First-principles data

compound  system  theory  remark  2D density of Ti(film)···Sr(electrode) close contacts [per nm²]  length of the shortest contact between titanium in the film and strontium in the electrode [Å]  mean separation of film Ti and electrode Sr atoms in contact across the interface [Å]  2D density of Pb(film)···Sr(electrode) close contacts [per nm²]  length of the shortest contact between lead in the film and strontium in the electrode [Å]  mean separation of film Pb and electrode Sr atoms in contact across the interface [Å]
P4mm PbTiO3(001) ferroelectric capacitor with SrO-terminated SrRuO3(001) top and bottom electrodes in short circuit  17 cation planes thick, ending in TiO2, cubic perovskite SrRuO3 strained to fit the film, abrupt single-domain model, with Nb in place of all the outermost cations at its top interface, polarized away from the top interface, reached by spontaneous reversal from the opposite polarity, at the interface that the polarization points toward  r2SCAN+rVV10  not checked against measurements; the film reconstructed here  26.6  3.44  3.44  6.6  4.00  4.00